DFT results

Calculations on C₇H₅NO₅Pb (P2₁/c) with r2SCAN+rVV10 yield a hole eff. mass (13° from a) of 1.9 mₑ, a b-axis hole effective mass of 2.6 mₑ and a mh at 13° to the (001) plane normal of 4.9 mₑ. Calculations on AlLaF₆ (R3̄m) with r²SCAN yield a basal-plane hole effective mass of 1.8 mₑ and a mh* along c of 9.9 mₑ. With r2SCAN+U, we obtain for CuNi2(PO4)2 (P21/c) a b-axis hole effective mass of 3.0 mₑ, a mh at 26° to the (001) plane normal of 5.1 mₑ and a hole eff. mass (26° from a) of 19 mₑ. With r2SCAN+rVV10, we obtain for TlBrCl₄ (C2/c) a hole eff. mass (4° from a) of 1.4 mₑ and a mh at 4° to the (001) plane normal of 9.0 mₑ. With r²SCAN, we obtain for YKP₂S₆ (P1̄) an effective hole mass 11° away from the [111̄] direction of 1.1 mₑ, an effective hole mass 13° away from the [111] direction of 1.7 mₑ and an effective hole mass 15° away from the [11̄0] direction of 5.7 mₑ. Calculations on C₇H₄N₂O₂ (P2₁2₁2₁) with r2SCAN+rVV10 yield a mh* (∥ a) of 3.3 mₑ, a mh* along c of 15 mₑ and a b-axis hole effective mass of 29 mₑ. Calculations on CrLiK₂Cl₆ (P3̄m1) with r2SCAN+U+rVV10 yield a basal-plane hole effective mass of 4.0 mₑ and a mh* along c of 6.1 mₑ. With r2SCAN+U+rVV10, we obtain for MnNa₂KBr₆ (P1) an effective hole mass 18° away from the [11̄1] direction of 6.3 mₑ, an effective hole mass 14° away from the [11̄1̄] direction of 21 mₑ and an effective hole mass 20° away from the [111̄] direction of 30 mₑ. With r2SCAN+rVV10, we obtain for ZrBa₄As₄ (P4₂/nmc) a basal-plane hole effective mass of 0.74 mₑ and a mh* along c of 1.1 mₑ. With r²SCAN, we obtain for InLi₄SbO₆ (C2) a mh at 7° to the (001) plane normal of 2.0 mₑ, a b-axis hole effective mass of 2.3 mₑ and a hole eff. mass (7° from a) of 3.7 mₑ. Calculations on Cs₂NaMnC₆N₆ (P2₁/c) with r²SCAN yield a hole effective mass at 16° from the c axis of 9.3 mₑ, a b-axis hole effective mass of 12 mₑ and a m* of holes at 16° from the normal to (100) of 22 mₑ. Calculations on Nb₂MgPb₃O₉ (Cm) with r²SCAN yield a mh* (∥ a) of 0.57 mₑ, a b-axis hole effective mass of 0.62 mₑ and a mh* along c of 1.6 mₑ. With r²SCAN, we obtain for IrAc₂K₂O₇ (R3̄c) a basal-plane hole effective mass of 4.0 mₑ and a mh* along c of 4.0 mₑ. Calculations on AlAgTeSe (Cc) with r2SCAN+rVV10 yield a m* of holes at 22° from the normal to (100) of 0.30 mₑ, a b-axis hole effective mass of 0.94 mₑ and a hole effective mass at 22° from the c axis of 1.3 mₑ. With r²SCAN, we obtain for Cu₃Er₂RbSe₅ (Cmcm) a mh* (∥ a) of 0.33 mₑ, a mh* along c of 1.1 mₑ and a b-axis hole effective mass of 2.8 mₑ. With r2SCAN+rVV10, we obtain for ordered Cs₀.₅Li₀.₅TlBr₄ (R32) a basal-plane hole effective mass of 1.8 mₑ and a mh* along c of 4.8 mₑ.